formula & space group & system & theory & remark & result \\
\hline
Al4(P2S6)3 & C2 & holes & r2SCAN with spin–orbit coupling & - & thermoelectric power (TEP) at 900 K with doping of 1e+18 per cubic centimetre 776 μV/K; thermoelectric power (TEP) at 900 K with doping of 1e+19 per cubic centimetre 578 μV/K; thermoelectric power (TEP) at 900 K with doping of 1e+20 per cubic centimetre 380 μV/K; thermoelectric power (TEP) at 900 K with doping of 1e+21 per cubic centimetre 185 μV/K \\
Ag(C4H4N2)(NO2) & C2/c & electron transport & r2SCAN with spin–orbit coupling & - & thermoelectric power (TEP) at 900 K with doping of 1e+18 per cubic centimetre -724 μV/K; thermoelectric power (TEP) at 900 K with doping of 1e+19 per cubic centimetre -526 μV/K; thermoelectric power (TEP) at 900 K with doping of 1e+20 per cubic centimetre -330 μV/K; thermoelectric power (TEP) at 900 K with doping of 1e+21 per cubic centimetre -152 μV/K \\
AgSnVO5 & C2/c & electron transport & HSE06 with spin–orbit coupling & - & thermoelectric power (TEP) at 900 K with doping of 1e+18 per cubic centimetre -658 μV/K; thermoelectric power (TEP) at 900 K with doping of 1e+19 per cubic centimetre -460 μV/K; thermoelectric power (TEP) at 900 K with doping of 1e+20 per cubic centimetre -266 μV/K; thermoelectric power (TEP) at 900 K with doping of 1e+21 per cubic centimetre -96 μV/K \\
Ba2YInO5 & Cmc2_1 & holes & HSE06 with spin–orbit coupling & The holes are so heavy that they may hop rather than move in bands, which the calculation assumes & thermoelectric power (TEP) at 900 K with doping of 1e+18 per cubic centimetre 870 μV/K; thermoelectric power (TEP) at 900 K with doping of 1e+19 per cubic centimetre 672 μV/K; thermoelectric power (TEP) at 900 K with doping of 1e+20 per cubic centimetre 474 μV/K; thermoelectric power (TEP) at 900 K with doping of 1e+21 per cubic centimetre 279 μV/K \\
CsNdTe2 & R-3m & electron transport & r2SCAN with spin–orbit coupling & - & thermoelectric power (TEP) at 900 K with doping of 1e+18 per cubic centimetre -667 μV/K; thermoelectric power (TEP) at 900 K with doping of 1e+19 per cubic centimetre -471 μV/K; thermoelectric power (TEP) at 900 K with doping of 1e+20 per cubic centimetre -277 μV/K; thermoelectric power (TEP) at 900 K with doping of 1e+21 per cubic centimetre -110 μV/K \\
Ca2BiScO6 & P2_1/c & electron transport & HSE06 with spin–orbit coupling & - & thermoelectric power (TEP) at 900 K with doping of 1e+18 per cubic centimetre -676 μV/K; thermoelectric power (TEP) at 900 K with doping of 1e+19 per cubic centimetre -478 μV/K; thermoelectric power (TEP) at 900 K with doping of 1e+20 per cubic centimetre -290 μV/K; thermoelectric power (TEP) at 900 K with doping of 1e+21 per cubic centimetre -134 μV/K \\
Ba3Ir(CN)3 & P6_3/m & holes & HSE06 with spin–orbit coupling & - & thermoelectric power (TEP) at 900 K with doping of 1e+18 per cubic centimetre 610 μV/K; thermoelectric power (TEP) at 900 K with doping of 1e+19 per cubic centimetre 556 μV/K; thermoelectric power (TEP) at 900 K with doping of 1e+20 per cubic centimetre 359 μV/K; thermoelectric power (TEP) at 900 K with doping of 1e+21 per cubic centimetre 155 μV/K \\
PtGe2Te2Se2 & C2/m & electron transport & r2SCAN with spin–orbit coupling & The undoped crystal's own electrons and holes change the coefficient by 10 μV/K or more up to 10¹⁸ per cm³ at 300 K, up to 10¹⁹ at 600 K and up to 10²⁰ at 900 K, and the second set's often at heavier doping and lower temperature too. Those values hang on the gap, and on giving electrons and holes the same relaxation time. r2SCAN usually makes a gap too narrow. HSE06 gives these bands a gap of 0.40 eV & thermoelectric power (TEP) at 900 K with doping of 1e+18 per cubic centimetre -29 μV/K; thermoelectric power (TEP) at 900 K with doping of 1e+19 per cubic centimetre -62 μV/K; thermoelectric power (TEP) at 900 K with doping of 1e+20 per cubic centimetre -201 μV/K; thermoelectric power (TEP) at 900 K with doping of 1e+21 per cubic centimetre -116 μV/K \\
K3Na2LiTeO6 & Cc & holes & r2SCAN with spin–orbit coupling & The holes are so heavy that they may hop rather than move in bands, which the calculation assumes & thermoelectric power (TEP) at 900 K with doping of 1e+18 per cubic centimetre 850 μV/K; thermoelectric power (TEP) at 900 K with doping of 1e+19 per cubic centimetre 652 μV/K; thermoelectric power (TEP) at 900 K with doping of 1e+20 per cubic centimetre 453 μV/K; thermoelectric power (TEP) at 900 K with doping of 1e+21 per cubic centimetre 254 μV/K \\
sodium hexafluorotitanate & P321 & electron transport & r2SCAN with spin–orbit coupling & The electrons are so heavy that they may hop rather than move in bands, which the calculation assumes & thermoelectric power (TEP) at 900 K with doping of 1e+18 per cubic centimetre -887 μV/K; thermoelectric power (TEP) at 900 K with doping of 1e+19 per cubic centimetre -688 μV/K; thermoelectric power (TEP) at 900 K with doping of 1e+20 per cubic centimetre -490 μV/K; thermoelectric power (TEP) at 900 K with doping of 1e+21 per cubic centimetre -291 μV/K \\
antiperovskite Er3AlC & - & electron transport & HSE06 & - & thermoelectric power (TEP) at 900 K with doping of 1e+18 per cubic centimetre -26 μV/K; thermoelectric power (TEP) at 900 K with doping of 1e+19 per cubic centimetre -27 μV/K; thermoelectric power (TEP) at 900 K with doping of 1e+20 per cubic centimetre -37 μV/K; thermoelectric power (TEP) at 900 K with doping of 1e+21 per cubic centimetre -62 μV/K \\
Hg3CdSe4 & Pmn21 & holes & r2SCAN with spin–orbit coupling & The undoped crystal's own electrons and holes change the coefficient by 10 μV/K or more up to 10¹⁹ per cm³ at 300 K, up to 10²⁰ at 600 K and up to 10²⁰ at 900 K, and the second set's often at heavier doping and lower temperature too. Those values, of which some even have their sign reversed, hang on the gap, and on giving electrons and holes the same relaxation time. r2SCAN can close a real gap. HSE06 gives these bands a gap of 0.21 eV & thermoelectric power (TEP) at 900 K with doping of 1e+18 per cubic centimetre -69 μV/K; thermoelectric power (TEP) at 900 K with doping of 1e+19 per cubic centimetre -41 μV/K; thermoelectric power (TEP) at 900 K with doping of 1e+20 per cubic centimetre 175 μV/K; thermoelectric power (TEP) at 900 K with doping of 1e+21 per cubic centimetre 115 μV/K \\
C6H3CsN2O6 & P-1 & holes & HSE06 with spin–orbit coupling & The holes are so heavy that they may hop rather than move in bands, which the calculation assumes & thermoelectric power (TEP) at 900 K with doping of 1e+18 per cubic centimetre 751 μV/K; thermoelectric power (TEP) at 900 K with doping of 1e+19 per cubic centimetre 553 μV/K; thermoelectric power (TEP) at 900 K with doping of 1e+20 per cubic centimetre 354 μV/K; thermoelectric power (TEP) at 900 K with doping of 1e+21 per cubic centimetre 152 μV/K \\
antifluorite sodium sulfide & Fm-3m & holes & r2SCAN with spin–orbit coupling & - & thermoelectric power (TEP) at 900 K with doping of 1e+18 per cubic centimetre 914 μV/K; thermoelectric power (TEP) at 900 K with doping of 1e+19 per cubic centimetre 716 μV/K; thermoelectric power (TEP) at 900 K with doping of 1e+20 per cubic centimetre 518 μV/K; thermoelectric power (TEP) at 900 K with doping of 1e+21 per cubic centimetre 320 μV/K \\
Cu2SiTe2Se & Cmc2_1 & electron transport & r2SCAN with spin–orbit coupling & The undoped crystal's own electrons and holes change the coefficient by 10 μV/K or more up to 10¹⁹ per cm³ at 600 K and up to 10²⁰ at 900 K, and the second set's often at heavier doping and lower temperature too. Those values hang on the gap, and on giving electrons and holes the same relaxation time. r2SCAN usually makes a gap too narrow. HSE06 gives these bands a gap of 0.94 eV & thermoelectric power (TEP) at 900 K with doping of 1e+18 per cubic centimetre -84 μV/K; thermoelectric power (TEP) at 900 K with doping of 1e+19 per cubic centimetre -194 μV/K; thermoelectric power (TEP) at 900 K with doping of 1e+20 per cubic centimetre -270 μV/K; thermoelectric power (TEP) at 900 K with doping of 1e+21 per cubic centimetre -109 μV/K \\
ZrSnTe & P4/nmm & holes & r2SCAN with spin–orbit coupling & The undoped crystal's own electrons and holes change the coefficient by 10 μV/K or more up to 10²⁰ per cm³ at 300 K, up to 10²¹ at 600 K and up to 10²¹ at 900 K, and the second set's often at heavier doping and lower temperature too. Those values hang on the overlap, and on giving electrons and holes the same relaxation time. r2SCAN can close a real gap. HSE06 gives these bands no gap & thermoelectric power (TEP) at 900 K with doping of 1e+18 per cubic centimetre 24 μV/K; thermoelectric power (TEP) at 900 K with doping of 1e+19 per cubic centimetre 25 μV/K; thermoelectric power (TEP) at 900 K with doping of 1e+20 per cubic centimetre 29 μV/K; thermoelectric power (TEP) at 900 K with doping of 1e+21 per cubic centimetre 47 μV/K \\
KP & P212121 & electrons & r2SCAN with spin–orbit coupling & - & thermoelectric power (TEP) at 900 K with doping of 1e+18 per cubic centimetre -623 μV/K; thermoelectric power (TEP) at 900 K with doping of 1e+19 per cubic centimetre -426 μV/K; thermoelectric power (TEP) at 900 K with doping of 1e+20 per cubic centimetre -235 μV/K; thermoelectric power (TEP) at 900 K with doping of 1e+21 per cubic centimetre -85 μV/K \\
ordered Hg0.5Cd0.5Te & Cm & holes & r2SCAN with spin–orbit coupling & The undoped crystal's own electrons and holes change the coefficient by 10 μV/K or more up to 10¹⁸ per cm³ at 300 K, up to 10¹⁹ at 600 K and up to 10¹⁹ at 900 K, and the second set's often at heavier doping and lower temperature too. Those values, of which some even have their sign reversed, hang on the gap, and on giving electrons and holes the same relaxation time. r2SCAN usually makes a gap too narrow. HSE06 gives these bands a gap of 0.46 eV & thermoelectric power (TEP) at 900 K with doping of 1e+18 per cubic centimetre -69 μV/K; thermoelectric power (TEP) at 900 K with doping of 1e+19 per cubic centimetre 86 μV/K; thermoelectric power (TEP) at 900 K with doping of 1e+20 per cubic centimetre 207 μV/K; thermoelectric power (TEP) at 900 K with doping of 1e+21 per cubic centimetre 79 μV/K \\
SrAgAs & P6_3/mmc & holes & r2SCAN with spin–orbit coupling & The undoped crystal's own electrons and holes change the coefficient by 10 μV/K or more up to 10¹⁸ per cm³ at 300 K, up to 10¹⁹ at 600 K and up to 10¹⁹ at 900 K, and the second set's often at heavier doping and lower temperature too. Those values, of which some even have their sign reversed, hang on the gap, and on giving electrons and holes the same relaxation time. r2SCAN usually makes a gap too narrow. HSE06 gives these bands a gap of 0.32 eV & thermoelectric power (TEP) at 900 K with doping of 1e+18 per cubic centimetre -20 μV/K; thermoelectric power (TEP) at 900 K with doping of 1e+19 per cubic centimetre 141 μV/K; thermoelectric power (TEP) at 900 K with doping of 1e+20 per cubic centimetre 146 μV/K \\
antiperovskite Sc3AlC & - & holes & HSE06 with spin–orbit coupling & - & thermoelectric power (TEP) at 900 K with doping of 1e+18 per cubic centimetre -26 μV/K; thermoelectric power (TEP) at 900 K with doping of 1e+19 per cubic centimetre -25 μV/K; thermoelectric power (TEP) at 900 K with doping of 1e+20 per cubic centimetre -13 μV/K; thermoelectric power (TEP) at 900 K with doping of 1e+21 per cubic centimetre 80 μV/K \\
Zn2GeO4 & P4122 & electrons & HSE06 with spin–orbit coupling & - & thermoelectric power (TEP) at 900 K with doping of 1e+18 per cubic centimetre -473 μV/K; thermoelectric power (TEP) at 900 K with doping of 1e+19 per cubic centimetre -278 μV/K; thermoelectric power (TEP) at 900 K with doping of 1e+20 per cubic centimetre -111 μV/K \\
IrAsP & P2_1/c & holes & r2SCAN with spin–orbit coupling & The undoped crystal's own electrons and holes change the coefficient by 10 μV/K or more up to 10¹⁸ per cm³ at 900 K, and the second set's often at heavier doping and lower temperature too. Those values hang on the gap, and on giving electrons and holes the same relaxation time. r2SCAN usually makes a gap too narrow. HSE06 gives these bands a gap of 1.30 eV & thermoelectric power (TEP) at 900 K with doping of 1e+18 per cubic centimetre 569 μV/K; thermoelectric power (TEP) at 900 K with doping of 1e+19 per cubic centimetre 469 μV/K; thermoelectric power (TEP) at 900 K with doping of 1e+20 per cubic centimetre 283 μV/K; thermoelectric power (TEP) at 900 K with doping of 1e+21 per cubic centimetre 139 μV/K \\
Ba3Y2O6 & I4/mmm & holes & HSE06 with spin–orbit coupling & - & thermoelectric power (TEP) at 900 K with doping of 1e+18 per cubic centimetre 768 μV/K; thermoelectric power (TEP) at 900 K with doping of 1e+19 per cubic centimetre 570 μV/K; thermoelectric power (TEP) at 900 K with doping of 1e+20 per cubic centimetre 375 μV/K; thermoelectric power (TEP) at 900 K with doping of 1e+21 per cubic centimetre 200 μV/K \\
TlCuZrS3 & Cmcm & electron transport & HSE06 with spin–orbit coupling & - & thermoelectric power (TEP) at 900 K with doping of 1e+18 per cubic centimetre -732 μV/K; thermoelectric power (TEP) at 900 K with doping of 1e+19 per cubic centimetre -534 μV/K; thermoelectric power (TEP) at 900 K with doping of 1e+20 per cubic centimetre -337 μV/K; thermoelectric power (TEP) at 900 K with doping of 1e+21 per cubic centimetre -147 μV/K \\